{"compound": "trigonal Mo2GeSn", "space_group": "P3m1, No. 156", "method": "revPBE", "DOS near E_F (about ±0.2 eV) [states/eV per atom]": 0.413, "⟨v_F⟩ [10⁵ m/s]": 3.450}
{"compound": "antiperovskite CdCNi3", "space_group": "Pm-3m, No. 221", "method": "PBEsol", "DOS near E_F (about ±0.2 eV) [states/eV per atom]": 0.835}
{"compound": "trigonal SnTaS2Se2", "space_group": "P3m1, No. 156", "method": "LDA", "DOS near E_F (about ±0.2 eV) [states/eV per atom]": 0.478}
{"compound": "hexagonal close-packed Pd", "method": "PBEsol", "DOS near E_F (about ±0.2 eV) [states/eV per atom]": 2.437}
{"compound": "HfZrTi2Si4", "space_group": "Pmmm", "method": "LDA", "DOS near E_F (about ±0.2 eV) [states/eV per atom]": 0.527}
{"compound": "monoclinic Ag5CuSn2", "space_group": "Pm, No. 6", "system": "(001) plane strained biaxially by +3%", "method": "LDA", "remark": "doubtful: the k-mesh, or the interpolation on it, may be too coarse", "DOS near E_F (about ±0.2 eV) [states/eV per atom]": 0.297}
{"compound": "monoclinic Pt3PdGeSi3", "space_group": "Pm, No. 6", "system": "(100) plane strained biaxially by -1.5%", "method": "vdW-DF2", "DOS near E_F (about ±0.2 eV) [states/eV per atom]": 0.296, "energy difference ΔE with respect to the unstrained lattice [meV per atom]": 3.402, "mean in-plane stress (negative in compression) [GPa]": -2.281}
{"compound": "alpha-Sn", "space_group": "Fd-3m, No. 227", "system": "P = 6 GPa", "method": "optB88-vdW", "DOS near E_F (about ±0.2 eV) [states/eV per atom]": 0.035}
{"compound": "tetragonal Ti2HgN2", "space_group": "P4mm, No. 99", "system": "P = 10 GPa", "method": "PBEsol", "DOS near E_F (about ±0.2 eV) [states/eV per atom]": 0.409}
{"compound": "cubic Lu6AuCd", "space_group": "Pm-3, No. 200", "system": "P = 6 GPa", "method": "PBEsol", "DOS near E_F (about ±0.2 eV) [states/eV per atom]": 1.152}
{"compound": "FeCoB2", "space_group": "P21/m", "system": "+1.5% uniaxial strain along [010], other dimensions held", "method": "PBE", "DOS near E_F (about ±0.2 eV) [states/eV per atom]": 0.658, "near-E_F spin polarization [%]": -67.85, "max. atomic spin moment m_s [μB]": 1.108, "energy difference ΔE with respect to the unstrained lattice [meV per atom]": 2.414, "uniaxial stress (tension positive) [GPa]": 6.549}
{"compound": "tetragonal Pb4C3Ge", "space_group": "P-4m2, No. 115", "system": "(001) plane strained biaxially by +2%, remaining dimensions unchanged", "method": "r2SCAN", "DOS near E_F (about ±0.2 eV) [states/eV per atom]": 0.187, "mean in-plane stress (negative in compression) [GPa]": 2.920}
{"compound": "tetragonal TaCrN2", "space_group": "P4/mmm, No. 123", "system": "(001) plane strained biaxially by +4.5%", "method": "optB86b-vdW", "DOS near E_F (about ±0.2 eV) [states/eV per atom]": 0.451, "⟨v_F⟩ [10⁵ m/s]": 6.156, "near-E_F spin polarization [%]": 10.76, "max. atomic spin moment m_s [μB]": 2.767, "energy difference ΔE with respect to the unstrained lattice [meV per atom]": 67.77, "mean in-plane stress (negative in compression) [GPa]": 21.44}
{"compound": "L12 ScAl3", "space_group": "Pm-3m, No. 221", "method": "r2SCAN", "DOS near E_F (about ±0.2 eV) [states/eV per atom]": 0.288, "⟨v_F⟩ [10⁵ m/s]": 8.163}
{"compound": "Fe2Co3Au3", "space_group": "P-4m2", "system": "on the lattice of Fe2Co3Cu3", "method": "PBE", "remark": "doubtful: the k-mesh, or the interpolation on it, may be too coarse", "DOS near E_F (about ±0.2 eV) [states/eV per atom]": 0.752, "near-E_F spin polarization [%]": -63.82}
{"compound": "hcp Ag", "method": "PBEsol", "DOS near E_F (about ±0.2 eV) [states/eV per atom]": 0.288, "⟨v_F⟩ [10⁵ m/s]": 13.29}
{"compound": "tetragonal LaIrSi3", "space_group": "I4mm, No. 107", "system": "(001) plane strained biaxially by -3%", "method": "r2SCAN+SOC", "DOS near E_F (about ±0.2 eV) [states/eV per atom]": 0.271, "energy difference ΔE with respect to the unstrained lattice [meV per atom]": 25.52, "mean in-plane stress (negative in compression) [GPa]": -7.852}
{"compound": "Ni3Ag3Sn2", "space_group": "Pmm2", "system": "-0.8% uniaxial strain along [001]", "method": "LDA", "DOS near E_F (about ±0.2 eV) [states/eV per atom]": 0.631}
{"compound": "tetragonal Sr2HfTaO6", "space_group": "I4/m, No. 87", "method": "AM05", "DOS near E_F (about ±0.2 eV) [states/eV per atom]": 0.207}
{"compound": "cubic LaIn3", "space_group": "Pm-3m, No. 221", "method": "r2SCAN", "DOS near E_F (about ±0.2 eV) [states/eV per atom]": 0.499}
{"compound": "rhombohedral V2CO", "space_group": "R-3m, No. 166", "system": "(0001) plane strained biaxially by -3%", "method": "LAK", "DOS near E_F (about ±0.2 eV) [states/eV per atom]": 0.499, "⟨v_F⟩ [10⁵ m/s]": 4.169}
{"compound": "orthorhombic AgCuIn2", "space_group": "Pmm2, No. 25", "method": "LAK", "DOS near E_F (about ±0.2 eV) [states/eV per atom]": 0.253, "⟨v_F⟩ [10⁵ m/s]": 10.19}
{"compound": "tetragonal PbHg3SeTe3", "space_group": "P4/mmm, No. 123", "method": "PBEsol+D3", "remark": "doubtful", "DOS near E_F (about ±0.2 eV) [states/eV per atom]": 0.465}
{"compound": "C15 ZrFe2", "space_group": "Fd-3m", "method": "PBE", "DOS near E_F (about ±0.2 eV) [states/eV per atom]": 0.821, "near-E_F spin polarization [%]": -18.13, "max. atomic spin moment m_s [μB]": 1.768, "measured": "ordered moment 1.56 μB (MgCu2 type, for Fe)"}
{"compound": "NbSn2O6", "space_group": "P-3m1", "system": "on the lattice of NbTi2O6", "method": "PBE+U", "DOS near E_F (about ±0.2 eV) [states/eV per atom]": 0.404}
{"compound": "hexagonal Pt2Si", "space_group": "P63/mmc, No. 194", "system": "P = 10 GPa", "method": "PBE", "DOS near E_F (about ±0.2 eV) [states/eV per atom]": 0.423}
{"compound": "B2 AuZn", "space_group": "Pm-3m, No. 221", "method": "PBE+D4", "DOS near E_F (about ±0.2 eV) [states/eV per atom]": 0.235, "⟨v_F⟩ [10⁵ m/s]": 15.18}
{"compound": "trigonal TaSiC2", "space_group": "P3m1, No. 156", "system": "-1.2% uniaxial deformation along [0001]", "method": "PBEsol", "DOS near E_F (about ±0.2 eV) [states/eV per atom]": 0.263, "energy difference ΔE with respect to the unstrained lattice [meV per atom]": 1.820, "uniaxial stress (tension positive) [GPa]": -4.056}
{"compound": "orthorhombic MoAg", "space_group": "Pmma, No. 51", "system": "using the MoIr cell parameters", "method": "PBE", "DOS near E_F (about ±0.2 eV) [states/eV per atom]": 0.691, "⟨v_F⟩ [10⁵ m/s]": 4.570}
{"compound": "fcc Ni", "method": "RPBE", "DOS near E_F (about ±0.2 eV) [states/eV per atom]": 1.704, "⟨v_F⟩ [10⁵ m/s]": 2.801, "near-E_F spin polarization [%]": -79.37, "Voigt–Reuss–Hill shear modulus [GPa]": 90.47, "Young's modulus E in the Hill approximation [GPa]": 232.4, "elastic modulus C11 [GPa]": 256.5, "measured": "shear modulus 76 GPa (electroformed), Young's modulus 207 GPa (fcc, average), C11 251 GPa (fcc, single crystal)"}
{"compound": "hexagonal Fe7Ru", "space_group": "P-6m2, No. 187", "system": "P = 8 GPa", "method": "optB88-vdW", "remark": "doubtful", "DOS near E_F (about ±0.2 eV) [states/eV per atom]": 1.142}
{"compound": "tetragonal Bi2Zn", "space_group": "I4/mmm, No. 139", "method": "r2SCAN+rVV10", "DOS near E_F (about ±0.2 eV) [states/eV per atom]": 0.434}